Calculated properties

Compound & Space group & Method & Remark & Calculated band gap [eV] \\
\hline
monoclinic C5H11ClN4O & P21, monoclinic & r2SCAN+rVV10 & - & 4.19 \\
Rb2BaUSe4 & P2/m & hybrid DFT (HSE06) & - & 2.24 \\
trigonal K3DyOs2O9 & P-3m1, trigonal & hybrid DFT (HSE06) & 4f levels left out & 0.00 \\
LaAu3(CN)6·3H2O & P63/mcm & hybrid DFT (HSE06) & - & 2.34 \\
monoclinic Y6NiSe5 & C2/m, monoclinic & hybrid DFT (HSE06) & - & 0.00 \\
hexagonal Gd3FeGaS7 & P63, hexagonal & hybrid DFT (HSE06) & - & 2.43 \\
monoclinic Pa5PuN6 & C2/m, monoclinic & hybrid DFT (HSE06) & - & 0.00 \\
NZP-type BaTi4(PO4)6 & - & hybrid DFT (HSE06) & - & 4.65 \\
orthorhombic RhTaO4 & Cmmm, orthorhombic & hybrid DFT (HSE06) & - & 1.21 \\
orthorhombic SrSc2Te4 & Pnma, orthorhombic & hybrid DFT (HSE06) & - & 1.08 \\
rhombohedral Ce5Am2O13 & R3m, rhombohedral & hybrid DFT (HSE06) & - & 0.00 \\
trigonal TlAgNpBr6 & P-31c, trigonal & hybrid DFT (HSE06) & - & 2.01 \\
CuScZrSe4 & Imma & hybrid DFT (HSE06) & - & 0.42 \\
Ba2PdPt3Zn4 & P-4m2 & DFT (r2SCAN) & - & 0.00 \\
tetragonal SrNiGa3 & I4mm, tetragonal & DFT (r2SCAN) & - & 0.00 \\
monoclinic Ti2NiPdSn2 & Pm, monoclinic & hybrid DFT (HSE06) & - & 0.44 \\
monoclinic LiBiBr4 & C2/m, monoclinic & hybrid DFT (HSE06) & - & 3.02 \\
trigonal KPbYBr6 & P-31c, trigonal & hybrid DFT (HSE06) & - & 4.99 \\
Ca3Au7Si4 & C2/m & DFT (r2SCAN) & - & 0.00 \\
triclinic C7H10Al3FNO12P3 & P-1, triclinic & hybrid DFT (HSE06) & - & 5.19 \\
orthorhombic MgZr3C & Cmcm, orthorhombic & DFT (r2SCAN) & - & 0.00 \\
hexagonal AgS & P63/mmc, hexagonal & hybrid DFT (HSE06) & - & 0.00 \\
FeNbTe3 & P21/m & hybrid DFT (HSE06) & - & 0.32 \\
trigonal Cs2PuF6 & P-3m1, trigonal & hybrid DFT (HSE06) & - & 3.98 \\
monoclinic CsNiBr4 & C2/m, monoclinic & r2SCAN+U+rVV10 & - & 0.00 \\
A-type Pu2O3 & - & r2SCAN+U & - & 1.38 \\
monoclinic Sr3TiMo2O9 & C2, monoclinic & hybrid DFT (HSE06) & - & 1.22 \\
tetragonal Na4SiS4 & P-421c, tetragonal & hybrid DFT (HSE06) & - & 3.92 \\
monoclinic BaSrCuO3 & C2/m, monoclinic & hybrid DFT (HSE06) & - & 2.73 \\
monoclinic SnGe(PO4)2 & C2/m, monoclinic & hybrid DFT (HSE06) & - & 5.28 \\
orthorhombic Cs2AgBr3Cl & Amm2, orthorhombic & hybrid DFT (HSE06) & - & 1.36 \\
monoclinic N2TeSe2 & C2/m, monoclinic & hybrid DFT (HSE06) & - & 0.93 \\